{"formula": "PbCd2SeTe2", "sg": "Cm", "case": "neutral Te vacancy (site 4 of 4), 36-atom cell, from the pure elements", "xc": "SevenNet-l3i5+D3(BJ) (machine-learned potential)", "formation energy E_f [eV]": 1.62}
{"formula": "BiSb3SeTe5", "sg": "Cm, monoclinic", "case": "neutral Sb vacancy (site 2 of 3), 30-atom cell, μ_i = μ_i(pure element)", "xc": "vdW-DF-C09", "remark": "doubtful: it includes the strain energy of another functional's geometry", "formation energy E_f [eV]": 1.85}
{"formula": "Cd3SSeTe", "sg": "P3m1", "case": "neutral Te-on-S antisite, 24-atom cell, from the pure elements", "xc": "PBEsol+D3(BJ)", "remark": "doubtful: it includes the strain energy of another functional's geometry", "formation energy E_f [eV]": 0.24}
{"formula": "strontium cerate", "sg": "P3m1, trigonal", "case": "neutral Cu in an interstitial position, -1.5% biaxial epitaxial strain on (0001) (ordered-phase indexing), 45-atom simulation cell, elemental phases as reference", "xc": "PBE", "formation energy E_f [eV]": 2.42}
{"formula": "SnSiS2Se2", "sg": "Pm, monoclinic", "case": "neutral S vacancy (next to 1 Si and 2 Sn), 24-atom cell, μ_i = μ_i(pure element)", "xc": "LDA", "remark": "doubtful: it includes the strain energy of another functional's geometry", "formation energy E_f [eV]": 1.58}
{"formula": "Pt2AgZn", "sg": "Pmmm, orthorhombic", "case": "neutral Pt vacancy, biaxial ε_∥ = +1% on (100) ≡ {100}_tet, 32 atoms/cell, μ_i from the pure elements", "xc": "PET-MAD-S 1.6 (machine-learned potential)", "formation energy E_f [eV]": 0.93}
{"formula": "lithium aluminum disulfide", "sg": "P3m1, trigonal", "case": "neutral Li self-interstitial, 36-atom cell, μ_i = μ_i(pure element)", "xc": "revPBE+D3(BJ)", "remark": "doubtful: it includes the strain energy of another functional's geometry", "formation energy E_f [eV]": -0.33}
{"formula": "K2TaNbO6", "sg": "Fm-3m, cubic", "case": "neutral K vacancy, 40-atom cell, μ_i = μ_i(pure element)", "xc": "PBEsol", "formation energy E_f [eV]": 4.43}